Calculated properties

Within DFT (PBEsol), Hf5CN4 (space group I4/mmm, #139) is found to have a theoretical bandgap of 0.0 eV. LaLuAl2O6 (space group I-42m) was studied in DFT (PBE), where its theoretical bandgap equals 3.8 eV.